DFT results

compound & symmetry & system & theory & remark & result \\
\hline
silicon (100)-(2×1) with a single iodine on each dimer atom & - & etch step (*Si)2(*SiI)SiI + Cl(g) → (*Si)2SiICl + *SiI• (Cl• breaking the Si-Si dimer bond), surface unit cell of 1.18 nm² & HSE06-D3(BJ)//r²SCAN+rVV10 with a ωB97M-V cluster correction & not checked against measurements; includes the strain of a crowded layer; without the halogen atom's spin-orbit coupling & pre-reaction adsorption energy, negative for a bound state -0.60 eV \\
wurtzite aluminium nitride & P6₃mc & vacancy–hafnium defect pair (V_Al–Hf_Al), defect charge -1, electron spin 1/2, point symmetry ~C1 & r²SCAN on HSE06 geometries & - & net spin magnetization summed over all Al sites 0.01 electrons; net spin magnetization summed over all Hf sites 0.00 electrons; net spin magnetization summed over all N sites 0.99 electrons \\
an intermediate of the gas-phase ligand exchange Mo((CH3)3CN)2(N(CH3)2)2 + BH3 → MoH((CH3)3CN)2(N(CH3)2) + BH2N(CH3)2 & - & singlet, with both the old and the new bonds & PBE0-D3(BJ)//ωB97X-D3(BJ) & not checked against measurements & 298 K enthalpy referenced to the isolated reactants -175.8 kJ/mol \\
SiO₂ model cluster Si(OH)₂F-OSi(OH)₃ at the second intermediate of its silicon–oxygen bond cleavage by HF in aqueous medium & - & 2 further explicit waters, etchant at 1 mol/L, associative path; at this point: adduct & B3LYP-D4/C-PCM & - & d(Si–O) for the bond to the leaving group 1.896 Å \\
Q³ α-cristobalite SiO₂(101) surface (4.9 SiOH nm⁻²) & - & band of the symmetric N-C stretch of CH3 bonded to N (2 modes per cell) at the reacting site before the step O-Hf(C5H5)(NMe2)2* → O-HfH(C5H5)(NMe2)* + MeN=CH2 (earlier: HfCp(NMe2)3 binds at O-H and loses NMe2 as HNMe2), 1.6 nm² supercell & PBEsol & such values missed their lab check in r2SCAN+rVV10 & ω_harm (intensity-weighted mean) 938 1/cm \\
Pt(CH₃)F₅ on Pt(111) & - & - & optB88-vdW//rev-vdW-DF2 & the same calculation in rev-vdW-DF2 missed its lab check & E_form using solid Pt and CH₄, HF and H₂ gases as references 3.92 eV \\
MgO & Fm-3m & Ti on Mg's site next to a vacancy of O, charge +1, spin 1/2, about C2v symmetry, nucleus: Ti with 5 O at 2.01 to 2.13 Å, part of the defect and with the most spin & PBEsol on HSE06 geometries & not checked against measurements & ⁴⁷Ti quadrupolar coupling constant 16.9 MHz \\
aqueous HO₂⁻ oxidizing the Si-Si bond of the SiGe model cluster SiF₃-Si(GeH₃)₃ & - & 3 further explicit waters, etchant at 1 mol/L, a second alternative to the lowest path found, multistep oxidation & ωB97M-V/SMD//B3LYP-D4 & this method missed its lab check; rough, as a constrained structure stands in for a saddle & activation free energy at 25 °C (largest rise from the reactants or any earlier minimum) 82.6 kJ/mol \\